Formula; Symmetry; System; Theory; Remark; Result
amorphous Ga-Zn oxide (Ga:Zn = 1:2); -; "O atom (bonded to 1 Ga and 2 Zn; 3.85 Å from the defect) at an O vacancy holding two H (charge 0; as two H on metals; the missing O was bonded to 1 Ga and 3 Zn; nearest metals Ga at 1.7 Å, Zn at 2.2 Å, Zn at 2.4 Å, Zn at 2.5 Å and Zn at 3.3 Å)"; HSE06 on r2SCAN geometries; "such values missed their lab check; a learned potential made the glass; includes a lasting rearrangement of the glass"; quadrupole coupling C_Q of ¹⁷O 5.37 MHz
bulk SnO2 (P42/mnm) in which Se substitutes for 4.17 mol% of the Sn (dopant density 1.1×10²¹ cm⁻³); -; periodic dopants in the neutral charge state, lattice vectors of the r2SCAN-relaxed undoped host, spin-orbit effects omitted; TASK on r2SCAN geometries; "not checked against measurements; the conduction band edge is ill-defined"; "shift on doping of the lowest level into which the conduction band edge splits -2.102 eV; spectral weight of the lowest level into which the conduction band edge splits 21 %; shift on doping of the second-lowest level into which the conduction band edge splits 0.411 eV; spectral weight of the second-lowest level into which the conduction band edge splits 76 %"
Co substituting for Ti at the (131) twin boundary in C54 TiSi2; -; substituting on the most open Ti site, one solute atom per 0.73 nm², with a the shortest axis and c the longest; r2SCAN; not checked against measurements; segregation energy from a substitutional site in bulk TiSi2 (negative if bound) -0.66 eV
cubic yttrium sesquioxide; -; Fe_Y, charge -2, spin 3/2, on the Y site with 6 O at a mean 2.28 Å, about C1 symmetry, nucleus: Fe with 3 O at 1.96 to 2.14 Å, part of the defect and with the most spin; r2SCAN on HSE06 geometries; -; net spin on the atom (in its Voronoi cell) 3.135 electrons
amorphous In-Ga oxide (In:Ga = 1:2); -; O atom (bonded to 2 In and 1 Ga at 1.95 to 2.23 Å), defect-free, quenched sample 5; r2SCAN; "such values missed their lab check; a learned potential made the glass"; "quadrupole coupling C_Q of ¹⁷O 3.81 MHz; field-gradient asymmetry η 0.62"
amorphous In-Ga-Zn-O (In:Ga:Zn = 4:1:1); -; "In atom (bonded to 6 O; 3.83 Å from the defect) at an O vacancy holding one H (charge -1; as H on metal; the missing O was bonded to 2 In, 1 Ga and 1 Zn; nearest metals Zn at 2.0 Å, In at 2.2 Å, In at 2.3 Å, Ga at 2.5 Å and Ga at 3.3 Å)"; HSE06 on r2SCAN geometries; "such values missed their lab check, which had only other elements; a learned potential made the glass; it may ionize in a larger cell; metals trap two of the electrons, and in HSE06 such forms are almost never as stable as charge +1"; quadrupole coupling C_Q of ¹¹⁵In 179 MHz
α-aluminum(III) oxide; -; Ca_Al-N_O associate, charge -1, spin 1/2, about C1 symmetry, nucleus: O with 4 Al at 1.85 to 1.97 Å, 2.63 Å from the atom with the most spin; r2SCAN on HSE06 geometries; in a test radical the isotropic part was over 25% off the all-electron value; "isotropic ¹⁷O hyperfine coupling a -12.2 MHz; axial ¹⁷O hyperfine coupling b (A∥ = a + 2b) -4.61 MHz"
reaction SiH2I2* → SiHI2* + H* on Ni-terminated δ-Ni2Si(100) (axes b < a < c) precovered with 13.4 Si per nm²; -; in-plane cell area 1.05 nm²; optB88-vdW//rev-vdW-DF2; "not checked against measurements; the surface itself rearranges"; reaction energy (each species adsorbed separately) -1.32 eV
β-Ga2O3:Tl (C2/m, [Tl] = 6.3×10²⁰ cm⁻³, on 1.67% of Ga sites); -; uncharged dopants in a regular array, each next to 6 oxygen atoms, r2SCAN lattice as before doping, mirror-only site symmetry, SOC ignored; LAK on r2SCAN geometries; "the same calculation in HSE06 missed its lab check; another form is close in energy, and other methods may prefer it"; calculated change in the band gap on doping (between the host-like band edges) -0.071 eV
bond-breaking step that turns adsorbed SiHOCH(CH3)2 into adsorbed SiOCH(CH3)2 plus hydrogen adatom on Si/Ti-terminated Ti5Si3(0001); -; -; harmonic transition-state theory on r2SCAN+rVV10//rev-vdW-DF2; "the same calculation in rev-vdW-DF2 missed its lab check on barriers; run without spin, with rev-vdW-DF2's change with spin added; the program warned about an electronic state; the barrier may be too low, as DFT didn't follow the whole path"; "log10 of the forward rate constant in s⁻¹ (200 °C) 5.5; log10 of the forward rate constant in s⁻¹ (300 °C) 6.9; log10 of the forward rate constant in s⁻¹ (400 °C) 7.8; log10 of the backward rate constant in s⁻¹ (300 °C, per site at unit coverages) 1.2"
AlH(CH3)2/NiAl(110) adsorption system (Al/Ni-terminated, 3.2 PF3/nm² preadsorbed); -; in-plane cell area 0.94 nm²; optB88-vdW//rev-vdW-DF2; the same calculation in rev-vdW-DF2 missed its lab check on clean surfaces; "adsorption energy (negative if bound) -1.62 eV; change in adsorption energy from the clean surface (positive if weaker) 0.10 eV"
rhombohedral Bi2Te3; R-3m; interstitial Pt, in the growth that favours it most, with chemical potentials relative to the elements of -0.6 eV for Pt; r2SCAN+rVV10 with HSE06 band edges; "a lower state may be missing; the defect may not keep this charge in a larger cell; not checked against measurements"; "formation energy with Fermi level at valence band top (charge +3) 1.39 eV; formation energy with Fermi level at valence band top (charge +1) 1.43 eV"